Computed values

## bare Ag(111) substrate, ordered monolayer of the sulfonic acid C8H18O3S (R-SO3H → RSO3* + ½ H2, R = octyl), molecules packed at 4.63 per nm², 1 to a cell
rev-vdW-DF2 results
remark: this kind of calculation missed its lab check; such changes were mostly too negative
change in work function on coating: -1.07 eV

## non-crystalline In-Ga oxide of metal composition In:Ga = 1:1, O atom (bonded to 2 In and 1 Ga; 3.31 Å from the defect) at interstitial H (charge -1; as a hydroxyl; nearest metals Ga at 2.5 Å, In at 2.5 Å, In at 2.7 Å, In at 2.7 Å and In at 2.8 Å)
HSE06 on r2SCAN geometries results
remark: such values missed their lab check; a learned potential made the glass; it may ionize in a larger cell; metals trap two of the electrons, and in HSE06 such forms are almost never as stable as charge +1; includes a lasting rearrangement of the glass
quadrupole coupling C_Q of ¹⁷O: 5.64 MHz

## individual tungsten adatom on a two-monolayer pseudomorphic iridium film on Ru(0001)
RPBE results
remark: the same calculation in r2SCAN+rVV10 missed its lab check on metal adatoms; the added element's arrangement is assumed
adsorption energy from the free atom (negative if bound): -6.609 eV

## N_O defect near the interface of SiO2 with the polar faces of GaN, 1.3 Å from the Ga-face GaN (0001) interface (interface 1) into the amorphous SiO2, bonded to 1 Ga + 1 Si
HSE06 results
remark: one site in one model; this method missed its lab check
isotropic N-14 hyperfine coupling of the atom with the most spin (charge state 0): 23.8 MHz

## ordered Hf0.5Zr0.5O2 (space group Pc, No. 7), substitutional chromium impurity at the hafnium site, total magnetic moment 3 μB for q = -1 and 4 μB for q = -2
r2SCAN results
remark: the host also self-traps holes; such energies were too low in their lab check
vertical emission energy if radiative (hole capture at charge -2): 2.47 eV

## gaseous AlCpH, name: (cyclopentadienyl)hydridoaluminium
binary-encounter-Bethe (BEB) theory on G0W0 levels//ωB97X-D3(BJ) results
remark: not checked against measurements
total electron-impact ionization cross section at 50 eV: 15.6 Å²
total electron-impact ionization cross section at 70 eV: 15.9 Å²
total electron-impact ionization cross section at 100 eV: 15.0 Å²
total electron-impact ionization cross section at 200 eV: 11.5 Å²
total electron-impact ionization cross section at 500 eV: 6.54 Å²
total electron-impact ionization cross section at 1000 eV: 3.92 Å²

## non-crystalline Ga-Zn oxide of metal composition Ga:Zn = 1:2, O atom (bonded to 1 Ga and 3 Zn; 3.28 Å from the defect) at an O vacancy (charge +2; the missing O was bonded to 4 Zn; nearest metals Zn at 2.2 Å, Zn at 2.6 Å, Zn at 2.8 Å, Ga at 3.1 Å and Zn at 3.3 Å)
r2SCAN results
remark: such values missed their lab check; a learned potential made the glass; includes a lasting rearrangement of the glass; the sign means little, as η is near 1
quadrupole coupling C_Q of ¹⁷O: -2.45 MHz
field-gradient asymmetry η: 0.96

## Ba-site-substituted BaZrO3 in the perovskite structure (1 Cd per 8 f.u.), σ = 0, Pm, pseudocubic axes sorted a ≤ b ≤ c
LDA results
remark: not checked against measurements
lattice constant a: 4.122 Å
lattice constant b: 4.136 Å
lattice constant c: 4.137 Å
volume per formula unit: 70.52 Å³
mean bond angle at the anions that join octahedra: 164.7 degrees
largest deviation of a cell angle from 90°: 0.3 degrees

## adsorbate-free Si0.75Ge0.25(001)-2×1, gain peak (mostly the Si-H stretch of SiH2 bonded to two Si) in the infrared difference spectrum (after less before, reacting groups only, field normal to the surface, 20 cm-1 line width) of the step Si2H6(g) → Si2H5* + H* (at the two atoms of one dimer (bare Si and bare Si)), cell covering 2.4 square nanometres
r2SCAN+rVV10 results
remark: not checked against measurements; the product may have lower forms
infrared intensity gained (per cell, as that of one line of the same height): 7.8 km/mol

## an O vacancy near the interface of SiO2 on Si0.75Ge0.25(001) strained to Si, 5.6 Å into the amorphous SiO2 from interface 1
HSE06 results
remark: one site in one model; shallow levels aren't counted
stable charge across the gap of Si0.75Ge0.25: 0.00 e

## cubic yttria (space group Ia-3, No. 206), pair made of a substitutional germanium impurity at the yttrium site and a substitutional silicon impurity at the yttrium site, charge +1, spin 1/2, on the Y site with 6 O at a mean 2.28 Å and the Y site with 6 O at a mean 2.28 Å, about C1 symmetry, nucleus: Ge with 3 O at 1.82 to 1.89 Å, part of the defect and with the most spin
PBEsol on HSE06 geometries results
remark: this charge is never the stable one
net spin on the atom (in its Voronoi cell): 0.439 electrons

## Si-N scission by H3PO4 (aqueous, H-rich nitride or polysilazane cluster model SiH3-NHSiH3), plus 3 explicit H2O, etchant conc. 1 M, proceeding associatively
ωB97M-V/SMD//B3LYP-D4 results
remark: this method missed its lab check
Gibbs energy of the reactant complex relative to the separated reactants (25 °C): 32.5 kJ/mol
Gibbs energy of the intermediate relative to the separated reactants (adduct, 25 °C): -0.1 kJ/mol
Gibbs energy of the second transition state relative to the separated reactants (Si-N breaks, 25 °C): 11.2 kJ/mol
Gibbs energy of the product complex relative to the separated reactants (25 °C): -24.6 kJ/mol

## Ti2AlC (space group P63/mmc), Ga on Al's site
r2SCAN results
remark: not checked against measurements
solution energy (against bulk Ga and bulk Al): -0.19 eV

## the reaction SiCl4* → SiCl3* + Cl* on Ni/Si-terminated NiSi(111) precovered with 0.6 iPr-dad per nm², 1.54 nm² cell, iPr-dad: 1,4-diisopropyl-1,4-diazabutadiene
optB88-vdW//rev-vdW-DF2 results
remark: the same calculation in rev-vdW-DF2 missed its lab check on clean surfaces' barriers; the saddle is mainly another motion than the bond's breaking; the clean surface's cell may differ in width
energy of the transition state less that on the clean surface, both relative to the gas: -0.30 eV

## reaction MoH2Cp2(g) + 2 SiH4(g) → MoSi2(s) + CpH(g) + 5/2 C2H2(g) + 9/2 H2(g)
RPBE//rev-vdW-DF2 results
remark: this method missed its lab check, putting depositions too far uphill
electronic reaction energy: 3.32 eV
reaction free energy with each gas at 1 bar (200 °C): -0.28 eV
reaction free energy with each gas at 1 bar (300 °C): -0.97 eV
reaction free energy with each gas at 1 bar (400 °C): -1.66 eV

## a regular Ge-Ge bond near the interface of GeO2 on Ge(001), 1.1 Å into the Ge from interface 1, total charge 0, reaction: Ge-Ge + HCl → Ge-Cl + H-Ge
HISS results
remark: one path at one site in one model; may include a change elsewhere in the stack; not checked against measurements
energy of the initial state relative to the neutral site alone and HCl in the gas: 0.71 eV
energy of the transition state relative to the neutral site alone and HCl in the gas: 2.92 eV
energy of the final state relative to the neutral site alone and HCl in the gas: 2.16 eV

## gas-phase silylation Ni(dmap)2 + SiH2Cl2 → Ni(SiHCl2)(dmap) + Hdmap, Hdmap: 1-dimethylamino-2-propanol, dmap: 1-dimethylamino-2-propoxide
ωB97X-D3(BJ) (ωB97X-V for some structures) results
transition-state entropy at 298 K and 1 bar (relative to the separated reactants, triplet path, step 1 of 2): -159.7 J/(mol K)
zero-point contribution to the transition-state enthalpy (relative to the separated reactants, triplet path, step 1 of 2): -10.2 kJ/mol

## cubic BAs (space group F-43m), Sb on B's site, in its lowest form at each charge
r2SCAN results
remark: not checked against measurements
transition level above valence band (+2/+1): 0.61 eV
pressure coefficient of the transition level's height above the valence band (+2/+1): -1 meV/GPa
pressure coefficient of the transition level's depth below the conduction band (+2/+1): -6 meV/GPa

## C_Hf point defect close to the interface of amorphous HfO2 on amorphous SiO2, within a-SiO2, 0.1 Å beyond interface 2, first shell of 7 O
HSE06 results
remark: one site in one model; includes a wider rearrangement of the stack; not converged with the cell's size; this method missed its lab check; includes rebonding
mass-weighted displacement ΔQ between the charge states (-2/-4): 29.6 amu^½ Å

## otherwise clean GaN(11-20), reaction H2O(g) + C2H5* → OH* + C2H6(g) (exchange with a surface group; the molecule's H atom bonds to the surface group's C atom, and the rest of the molecule stays on the surface) at a surface Ga atom, a neighbouring N bears H, 1.14 nm² cell
transition-state theory on RPBE//r2SCAN+rVV10 results
remark: not checked against measurements
log10 of the rate of crossing the barrier in s⁻¹ (from the gas at 1 Torr, per free site, 700 °C): 0.0
log10 of the rate of crossing the barrier in s⁻¹ (from the gas at 1 Torr, per free site, 900 °C): 0.4
log10 of the rate of crossing the barrier in s⁻¹ (from the gas at 1 Torr, per free site, 1100 °C): 0.8
log10 of the rate constant of crossing the barrier in s⁻¹ (from the adsorbed state, 700 °C): 6.5
log10 of the rate constant of crossing the barrier in s⁻¹ (from the adsorbed state, 900 °C): 7.7
log10 of the rate constant of crossing the barrier in s⁻¹ (from the adsorbed state, 1100 °C): 8.5

## amorphous SiO2 with an amorphous Al2O3 overlayer, O atom (bonded to 3 Al at 1.78 to 1.83 Å; 2.5 Å from the defect's centre; 0.6 Å into the amorphous Al2O3 from the interface) at interstitial H (charge -1; 1.4 Å into the amorphous SiO2 from the interface) in a stack
HSE06 ΔSCF results
remark: atoms' shifts narrowly missed their lab check; one small model of the interface
core-level O 1s binding-energy shift (relative to the mean line inside the amorphous Al2O3 without the defect): -0.13 eV

## bare TiSi2 (001) substrate (C54 phase), surface Si atom (bonded to Si and 4 Ti, and to Hf of the adsorbate; level with the adsorbate-free surface's top heavy atom; one of 2 alike) beside intact adsorbed Hf(NEtMe)4, adsorbate coverage of 0.64 per nm²
RPBE ΔSCF on r2SCAN+rVV10 geometries results
remark: its lab check passed, but had no case like this; the thin slab distorts; the surface is metastable, as it has a lower form
core-level Si 2p3/2 binding energy (from the Fermi level, calibrated to one measured line): 99.04 eV
core-level Si 2p3/2 binding-energy shift (relative to the substrate's own line): -0.04 eV

## fluorinated rutile SnO2(110) with 4.7 terminal and 4.7 bridging F per nm², etch step *SnF2 + HCl(g) → *SnF2-Cl + H (on 1 O) (HCl splitting its H-Cl bond), initial-state d(Sn–O) = 2.02, 2.02, 2.03, 2.03 Å, d(Sn–F) = 2.08, 2.08 Å, 1.29 nm² surface cell
r2SCAN+rVV10 results
remark: not checked against measurements; may be too low, as electrons may enter the slab's coarsely sampled conduction band; sensitive to the slab's thickness
adsorption energy before reaction (negative if bound): -0.34 eV

## monoclinic HfO2 (space group P21/c), W on Hf's site next to interstitial O, charge +1, spin 1/2, about C1 symmetry, nucleus: O with 3 Hf at 2.05 to 2.11 Å, 4.35 Å from the atom with the most spin
HSE06 results
remark: this charge is never the stable one
isotropic ¹⁷O hyperfine coupling a: -5.21 MHz
axial ¹⁷O hyperfine coupling b (A∥ = a + 2b): -2.91 MHz
net spin on the atom (in its Voronoi cell): 0.016 electrons
net s spin on the atom (in its PAW sphere): 0.001 electrons
net p spin on the atom (in its PAW sphere): 0.014 electrons

## SiHI2 adsorbed on Si-terminated Mo3Si(110) precovered with 5.9 I per nm², 1.35 nm² of surface per periodic cell
RPBE//rev-vdW-DF2 results
remark: the same calculation in rev-vdW-DF2 missed its lab check on clean surfaces; the layer rearranges into a higher form than its reference, and a lower one may exist
formation energy (against HI(g), SiH4(g) and H2(g)): 0.65 eV

## H2SO5-induced Ge–Ge bond oxidation in a GeH(OH)2-GeH3 cluster modeling elemental Ge under aqueous conditions, 3 extra explicit H2O, preassociated etchant at 1 mol/L, multistep oxidation
r2SCAN-D4/SMD//B3LYP-D4 results
remark: this method missed its lab check; B3LYP-D4 and ωB97M-V disagree, so the saddle may be misplaced; ωB97M-V's barriers for Ge and SiGe are far above those from measured etch rates
Gibbs energy barrier at 25 °C (largest rise from the reactants or any minimum reached first): 47.3 kJ/mol
log10 of the Eyring rate per bond in s⁻¹ (25 °C, 1 mol/L of preassociated etchant): 4.5

## C diffusion along the symmetrical [1-10] tilt boundary (Σ = 3, (111) boundary plane) in body-centred cubic Ta
PBEsol results
remark: the same calculation in r2SCAN missed its lab check
segregation energy from its most stable site in bulk Ta (negative if bound): -0.85 eV

## BaTiO3-based perovskite alloy with 1 Ca on the Ba sublattice and 1 Hf on the Ti sublattice per 8 formula units, single SQS, zero stress, space group R3m
r2SCAN+rVV10 results
remark: not checked against measurements
mean bond length of Hf: 2.072 Å
shortest bond of Hf: 2.048 Å
effective coordination number of Hf: 6
largest displacement of Hf from its ideal site: 0.07 Å
largest displacement of O from its ideal site: 0.08 Å

## cubic nickel monoaluminide (space group Pm-3m, No. 221), randomly placed W atoms on Al sites, 12% of Al sites, equivalent to 6.1 per 100 total lattice sites
LDA on PBEsol geometries results
density of states at the Fermi level: 0.47 states/(eV atom)

## gaseous Si(OMe)3(Me-amd), name: (N,N'-dimethylacetamidinato)trimethoxysilane
r2SCAN-D4//ωB97X-D3(BJ) results
remark: not checked against measurements; the ion is at best metastable; a dipole-bound anion wouldn't show in this basis
adiabatic electron affinity: -0.38 eV

## hexagonal rhenium (space group P63/mmc, No. 194), Au on Re's site at the I2 stacking fault on (0001)
RPBE on r2SCAN geometries results
remark: not checked against measurements
segregation energy (on the site nearest the fault plane, negative if bound): 0.189 eV
segregation energy (on the lowest site near the fault, negative if bound): 0.030 eV

## bilayer of MoSiGeN4 (N-Ge-N-Mo-N-Si-N from the bottom) on WSi2N4 in AbBcBbA CbBaBbC stacking, sites labeled bottom to top, uppercase for anions and lowercase for cations, strained to the same lattice parameter
r2SCAN+rVV10 results
remark: not checked against measurements
valence band maximum relative to the vacuum above (at Γ): -4.579 eV
share of the valence band maximum on layer 1 from the bottom: 99 %
share of the valence band maximum on layer 2 from the bottom: 1 %
conduction band minimum relative to the vacuum above (at K): -3.688 eV
share of the conduction band minimum on layer 1 from the bottom: 0.00 %
share of the conduction band minimum on layer 2 from the bottom: 100 %